DFT results

1. ZB GaAs, Ag interstitial, charge +1, atom: As with 4 Ga at 2.46 to 2.54 Å and 1 Ag at 2.88 Å, 2.9 Å from the defect: PBEsol ΔSCF on r²SCAN geometries (remark: such values missed their lab check; one k-point can split like atoms by about 0.3 eV) core-level As 3d binding-energy shift (relative to the perfect crystal) 0.24 eV
2. Al2O3 on the As-terminated In0.5Ga0.5As(001) surface, As atom (bonded to 1 H at 1.51 Å, 1 Al at 2.45 Å, 1 Ga at 2.53 Å and 1 In at 2.66 Å; bonded to the added H; 1.4 Å into the In0.5Ga0.5As from the interface) at a regular As-As bond with added 2 H (charge +2; 1.1 Å into the In0.5Ga0.5As from the interface) in a stack: r²SCAN ΔSCF on HSE06 geometries (remark: atoms' shifts narrowly missed their lab check; one small model of the interface; the alloy is an ordered stand-in; atoms move off their sites) core-level As 3d binding-energy shift (relative to the same atom without the defect) 0.81 eV
3. 4H-SiC [P63mc, hexagonal], As-vacancy pair (As_Si–V_Si), 4H polytype, charge -3, on the Si site with 4 C at 1.88 to 1.89 Å and the Si site with 4 C at 1.89 to 1.90 Å, atom: As with 4 C at 1.82 to 1.96 Å, part of the defect: HSE06 ΔSCF on r²SCAN geometries (remark: such values missed their lab check) core-level As 3d binding-energy shift (relative to As on Si's site at charge +1) -1.96 eV
4. CuAu-I ordered GaInAs2, Sn-H pair (Sn_In–H_i), In and Ga in alternate (001) planes (the real alloy is mostly random), charge 0, atom: As with 2 Ga at 2.48 to 2.50 Å, 1 Sn at 2.61 Å and 1 In at 2.64 Å, 2.6 Å from the defect: r²SCAN ΔSCF (remark: such values missed their lab check; one k-point can split like atoms by about 0.3 eV) core-level As 3d binding-energy shift (relative to the perfect crystal) 0.12 eV, initial-state part of the As 3d shift (relative to the perfect crystal) 0.17 eV, final-state (screening) part of the As 3d shift (relative to the perfect crystal) -0.05 eV